Computed values

With r2SCAN+SOC, we obtain for hole-type charge carriers in Li$_2$C$_6$H$_4$O$_8$S$_2$·2H$_2$O (P$\bar{1}$) (remark: The holes are so heavy that they may hop rather than move in bands, which the calculation assumes) a Seebeck coefficient α for a doping density of 1e+18/cm³ at 900 K of 766 uV/K, a Seebeck coefficient α for a doping density of 1e+19/cm³ at 900 K of 568 uV/K, a Seebeck coefficient α for a doping density of 1e+20/cm³ at 900 K of 368 uV/K and a Seebeck coefficient α for a doping density of 1e+21/cm³ at 900 K of 160 uV/K.
With r2SCAN+SOC, we obtain for conduction-band electrons in defect chalcopyrite HgIn$_2$Se$_4$ a Seebeck coefficient α for a doping density of 1e+18/cm³ at 900 K of -375 uV/K, a Seebeck coefficient α for a doping density of 1e+19/cm³ at 900 K of -193 uV/K and a Seebeck coefficient α for a doping density of 1e+20/cm³ at 900 K of -71 uV/K.
With HSE06+SOC, we obtain for conduction-band electrons in SrInAlTe$_4$ (P4/nbm) a Seebeck coefficient α for a doping density of 1e+18/cm³ at 900 K of -492 uV/K, a Seebeck coefficient α for a doping density of 1e+19/cm³ at 900 K of -300 uV/K and a Seebeck coefficient α for a doping density of 1e+20/cm³ at 900 K of -148 uV/K.
Calculations on conduction-band electrons in PbS$_2$ (Pa$\bar{3}$) with HSE06+SOC yield a Seebeck coefficient α for a doping density of 1e+18/cm³ at 900 K of -518 uV/K, a Seebeck coefficient α for a doping density of 1e+19/cm³ at 900 K of -559 uV/K, a Seebeck coefficient α for a doping density of 1e+20/cm³ at 900 K of -365 uV/K and a Seebeck coefficient α for a doping density of 1e+21/cm³ at 900 K of -174 uV/K.
With r2SCAN+SOC, we obtain for conduction-band electrons in K$_4$CdAs$_2$ (R$\bar{3}$m) (remark: The undoped crystal's own electrons and holes change the coefficient by 10 μV/K or more up to 10¹⁸ per cm³ at 900 K, and the second set's often at heavier doping and lower temperature too. Those values hang on the gap, and on giving electrons and holes the same relaxation time. r2SCAN usually makes a gap too narrow. HSE06 gives these bands a gap of 1.28 eV) a Seebeck coefficient α for a doping density of 1e+18/cm³ at 900 K of -459 uV/K, a Seebeck coefficient α for a doping density of 1e+19/cm³ at 900 K of -278 uV/K and a Seebeck coefficient α for a doping density of 1e+20/cm³ at 900 K of -116 uV/K.
With r2SCAN+SOC, we obtain for hole-type charge carriers in Zn$_2$Al$_2$S$_5$ (P2$_1$) a Seebeck coefficient α for a doping density of 1e+18/cm³ at 900 K of 768 uV/K, a Seebeck coefficient α for a doping density of 1e+19/cm³ at 900 K of 570 uV/K, a Seebeck coefficient α for a doping density of 1e+20/cm³ at 900 K of 373 uV/K and a Seebeck coefficient α for a doping density of 1e+21/cm³ at 900 K of 187 uV/K.
Calculations on hole-type charge carriers in Be$_2$TeS (I$\bar{4}$2d) with HSE06+SOC yield a Seebeck coefficient α for a doping density of 1e+18/cm³ at 900 K of 692 uV/K, a Seebeck coefficient α for a doping density of 1e+19/cm³ at 900 K of 495 uV/K, a Seebeck coefficient α for a doping density of 1e+20/cm³ at 900 K of 305 uV/K and a Seebeck coefficient α for a doping density of 1e+21/cm³ at 900 K of 147 uV/K.
With HSE06+SOC, we obtain for conduction-band electrons in SrCa$_6$O(PO$_4$)$_4$ (R$\bar{3}$m) a Seebeck coefficient α for a doping density of 1e+18/cm³ at 900 K of -564 uV/K, a Seebeck coefficient α for a doping density of 1e+19/cm³ at 900 K of -367 uV/K, a Seebeck coefficient α for a doping density of 1e+20/cm³ at 900 K of -180 uV/K and a Seebeck coefficient α for a doping density of 1e+21/cm³ at 900 K of -46 uV/K.
With HSE06+SOC, we obtain for electrons in Bi2In4S9 (P21/m) a Seebeck coefficient α for a doping density of 1e+18/cm³ at 900 K of -643 uV/K, a Seebeck coefficient α for a doping density of 1e+19/cm³ at 900 K of -445 uV/K, a Seebeck coefficient α for a doping density of 1e+20/cm³ at 900 K of -247 uV/K and a Seebeck coefficient α for a doping density of 1e+21/cm³ at 900 K of -61 uV/K.
Calculations on hole-type charge carriers in Rb$_2$Bi$_2$(SeO$_3$)$_3$F$_2$ (Cm) with r2SCAN+SOC yield a Seebeck coefficient α for a doping density of 1e+18/cm³ at 900 K of 741 uV/K, a Seebeck coefficient α for a doping density of 1e+19/cm³ at 900 K of 542 uV/K, a Seebeck coefficient α for a doping density of 1e+20/cm³ at 900 K of 343 uV/K and a Seebeck coefficient α for a doping density of 1e+21/cm³ at 900 K of 141 uV/K.
Calculations on conduction-band electrons in RbTlO$_2$ (R$\bar{3}$m) with HSE06+SOC yield a Seebeck coefficient α for a doping density of 1e+18/cm³ at 900 K of -486 uV/K, a Seebeck coefficient α for a doping density of 1e+19/cm³ at 900 K of -291 uV/K and a Seebeck coefficient α for a doping density of 1e+20/cm³ at 900 K of -121 uV/K.
With r2SCAN+SOC, we obtain for conduction-band electrons in gamma-CaSO$_4$ (P6$_4$22) a Seebeck coefficient α for a doping density of 1e+18/cm³ at 900 K of -582 uV/K, a Seebeck coefficient α for a doping density of 1e+19/cm³ at 900 K of -384 uV/K, a Seebeck coefficient α for a doping density of 1e+20/cm³ at 900 K of -196 uV/K and a Seebeck coefficient α for a doping density of 1e+21/cm³ at 900 K of -60 uV/K.
Calculations on hole-type charge carriers in Rb$_2$KRhF$_6$ (Fm$\bar{3}$m) with r2SCAN+SOC (remark: The holes are so heavy that they may hop rather than move in bands, which the calculation assumes) yield a Seebeck coefficient α for a doping density of 1e+18/cm³ at 900 K of 862 uV/K, a Seebeck coefficient α for a doping density of 1e+19/cm³ at 900 K of 664 uV/K, a Seebeck coefficient α for a doping density of 1e+20/cm³ at 900 K of 465 uV/K and a Seebeck coefficient α for a doping density of 1e+21/cm³ at 900 K of 266 uV/K.
Calculations on conduction-band electrons in CaPb$_3$ (Pm$\bar{3}$m) with r2SCAN+SOC (remark: The undoped crystal's own electrons and holes change the coefficient by 10 μV/K or more up to 10²⁰ per cm³ at 300 K, up to 10²¹ at 600 K and up to 10²¹ at 900 K, and the second set's often at heavier doping and lower temperature too. Those values hang on the overlap, and on giving electrons and holes the same relaxation time. r2SCAN can close a real gap. HSE06 gives these bands no gap) yield a Seebeck coefficient α for a doping density of 1e+18/cm³ at 900 K of -23 uV/K, a Seebeck coefficient α for a doping density of 1e+19/cm³ at 900 K of -23 uV/K, a Seebeck coefficient α for a doping density of 1e+20/cm³ at 900 K of -25 uV/K and a Seebeck coefficient α for a doping density of 1e+21/cm³ at 900 K of -41 uV/K.
Calculations on conduction-band electrons in DyCuW$_2$O$_8$ (P$\bar{1}$) with r2SCAN+SOC (remark: The undoped crystal's own electrons and holes change the coefficient by 10 μV/K or more up to 10¹⁸ per cm³ at 900 K, and the second set's often at heavier doping and lower temperature too. Those values hang on the gap, and on giving electrons and holes the same relaxation time. r2SCAN usually makes a gap too narrow. In the DFT code and without spin-orbit coupling, HSE06 gives these bands a gap of 2.37 eV) yield a Seebeck coefficient α for a doping density of 1e+18/cm³ at 900 K of -709 uV/K, a Seebeck coefficient α for a doping density of 1e+19/cm³ at 900 K of -551 uV/K, a Seebeck coefficient α for a doping density of 1e+20/cm³ at 900 K of -353 uV/K and a Seebeck coefficient α for a doping density of 1e+21/cm³ at 900 K of -161 uV/K.
With HSE06+SOC, we obtain for hole-type charge carriers in TlBr$_2$ (Pnna) a Seebeck coefficient α for a doping density of 1e+18/cm³ at 900 K of 738 uV/K, a Seebeck coefficient α for a doping density of 1e+19/cm³ at 900 K of 540 uV/K, a Seebeck coefficient α for a doping density of 1e+20/cm³ at 900 K of 341 uV/K and a Seebeck coefficient α for a doping density of 1e+21/cm³ at 900 K of 142 uV/K.
With r2SCAN+SOC, we obtain for hole-type charge carriers in La$_2$Zn$_6$Ge$_3$ (P$\bar{6}$2m) (remark: The undoped crystal's own electrons and holes change the coefficient by 10 μV/K or more up to 10²⁰ per cm³ at 300 K, up to 10²⁰ at 600 K and up to 10²¹ at 900 K, and the second set's often at heavier doping and lower temperature too. Those values, of which some even have their sign reversed, hang on the overlap, and on giving electrons and holes the same relaxation time. r2SCAN can close a real gap. HSE06 gives these bands no gap) a Seebeck coefficient α for a doping density of 1e+18/cm³ at 900 K of -25 uV/K, a Seebeck coefficient α for a doping density of 1e+19/cm³ at 900 K of -24 uV/K, a Seebeck coefficient α for a doping density of 1e+20/cm³ at 900 K of -15 uV/K and a Seebeck coefficient α for a doping density of 1e+21/cm³ at 900 K of 64 uV/K.
With HSE06+SOC, we obtain for hole-type charge carriers in Au$_2$P$_3$ (C2/m) a Seebeck coefficient α for a doping density of 1e+18/cm³ at 900 K of -12 uV/K, a Seebeck coefficient α for a doping density of 1e+19/cm³ at 900 K of 6 uV/K, a Seebeck coefficient α for a doping density of 1e+20/cm³ at 900 K of 118 uV/K and a Seebeck coefficient α for a doping density of 1e+21/cm³ at 900 K of 65 uV/K.
Calculations on conduction-band electrons in Sr$_4$Hf$_3$TiO$_{12}$ (P$\bar{1}$) with r2SCAN+SOC yield a Seebeck coefficient α for a doping density of 1e+18/cm³ at 900 K of -648 uV/K, a Seebeck coefficient α for a doping density of 1e+19/cm³ at 900 K of -450 uV/K, a Seebeck coefficient α for a doping density of 1e+20/cm³ at 900 K of -253 uV/K and a Seebeck coefficient α for a doping density of 1e+21/cm³ at 900 K of -88 uV/K.
With HSE06+SOC, we obtain for electrons in NaSr3Be3(BO3)3F4 (R3m) a Seebeck coefficient α for a doping density of 1e+18/cm³ at 900 K of -555 uV/K, a Seebeck coefficient α for a doping density of 1e+19/cm³ at 900 K of -358 uV/K and a Seebeck coefficient α for a doping density of 1e+20/cm³ at 900 K of -173 uV/K.
Calculations on holes in BaGa2Te4 (Cccm) with r2SCAN+SOC (remark: The undoped crystal's own electrons and holes change the coefficient by 10 μV/K or more up to 10¹⁸ per cm³ at 600 K and up to 10¹⁹ at 900 K, and the second set's often at heavier doping and lower temperature too. Those values, of which some even have their sign reversed, hang on the gap, and on giving electrons and holes the same relaxation time. r2SCAN usually makes a gap too narrow. HSE06 gives these bands a gap of 0.95 eV) yield a Seebeck coefficient α for a doping density of 1e+18/cm³ at 900 K of -49 uV/K, a Seebeck coefficient α for a doping density of 1e+19/cm³ at 900 K of 423 uV/K, a Seebeck coefficient α for a doping density of 1e+20/cm³ at 900 K of 283 uV/K and a Seebeck coefficient α for a doping density of 1e+21/cm³ at 900 K of 106 uV/K.
Calculations on conduction-band electrons in MgZn$_2$F$_6$ (P$\bar{3}$1m) with r2SCAN+SOC yield a Seebeck coefficient α for a doping density of 1e+18/cm³ at 900 K of -548 uV/K, a Seebeck coefficient α for a doping density of 1e+19/cm³ at 900 K of -352 uV/K and a Seebeck coefficient α for a doping density of 1e+20/cm³ at 900 K of -167 uV/K.
Calculations on conduction-band electrons in Sr$_2$H$_3$I (P$\bar{3}$m1) with r2SCAN+SOC yield a Seebeck coefficient α for a doping density of 1e+18/cm³ at 900 K of -778 uV/K, a Seebeck coefficient α for a doping density of 1e+19/cm³ at 900 K of -580 uV/K, a Seebeck coefficient α for a doping density of 1e+20/cm³ at 900 K of -382 uV/K and a Seebeck coefficient α for a doping density of 1e+21/cm³ at 900 K of -190 uV/K.
With r2SCAN+SOC, we obtain for hole-type charge carriers in CaMg$_2$F$_6$ (C2/m) (remark: The holes are so heavy that they may hop rather than move in bands, which the calculation assumes) a Seebeck coefficient α for a doping density of 1e+18/cm³ at 900 K of 941 uV/K, a Seebeck coefficient α for a doping density of 1e+19/cm³ at 900 K of 743 uV/K, a Seebeck coefficient α for a doping density of 1e+20/cm³ at 900 K of 544 uV/K and a Seebeck coefficient α for a doping density of 1e+21/cm³ at 900 K of 346 uV/K.